First-principles data

compound, space group, functional, result, observed
Al₅As₂PSe₃, Pmm2, DFT (r2SCAN), total magnetic moment per atom 0.0 μB/atom, -
clinopyroxene CaMnSi₂O₆, -, r²SCAN+U, crystallographic density D_x 3.55 g/cm^3, density = 3.52 g/cm³ (johannsenite)
(13-2)-oriented Tl₄GeS₄ surface, Cc, DFT (r2SCAN), surface energy σ 0.1 J m⁻², -
CuHg₂AlS₄, I-4, DFT (r2SCAN), G 24 GPa; Young's modulus 64 GPa, -
(100)-oriented TmMn₄Si₂ surface, P4₂/mnm, DFT (r2SCAN), surface energy σ 1.9 J m⁻², -
BaInF5, C2/c, DFT (r2SCAN), formation energy -3.4 eV atom⁻¹, -
Ni₃FeS₄, P-43m, DFT (r2SCAN), formation energy -0.5 eV atom⁻¹, -
VFe₃Si₂, P-3m1, "r²SCAN+DMFT at 600 K with a fixed double counting, paramagnetic", charge gap of the paramagnetic DMFT solution 0.0 eV; largest instantaneous local magnetic moment along one axis from DMFT 1.73 μB; maximum single-axis long-lived local moment of the paramagnetic phase from DMFT 0.62 μB, -
Ba₃CrO₆, C2/m, hybrid DFT (HSE06), computed minimum direct band gap 1.99 eV; crystallographic density D_x 5.89 g/cm^3; energy relative to competing phases 276 meV per atom, -
HfCr2, Fd-3m, OFR2, volume per atom 14 A^3/atom, -
PbSb2O6-type strontium metaantimonate, -, the RPA on formation and cohesion (on r²SCAN's orbitals), cohesive energy E_coh from ACFDT-RPA 4.51 eV atom⁻¹; E_f (RPA) -2.10 eV atom⁻¹, -
B2 ScAl, -, DFT (PBEsol), bulk modulus B 82 GPa, -